Compound & System & Theory & Remark & O 1s CLS relative to the substrate component [eV] \\
\hline
bare h-La$_2$O$_3$(0001) & surface O atom (bonded to H and 3 La; 0.4 Å above the adsorbate-free surface's top heavy atom) beside reacted acetylacetone (enol) (split into C5H7O2 (on La) and H (on O)), 0.83 nm⁻² coverage & PBEsol ΔSCF on r2SCAN+rVV10 geometries & its lab check passed, but had no case like this; the substrate's O line converged slowly; other products may be lower; a little less sure, as it converged slowly & 2.41 \\